When the strontium manganese gallium oxide Sr2MnGaO5 (space group Ima2, No. 46) is calculated with r2SCAN, the smallest spin wave velocity is 9.7 km/s.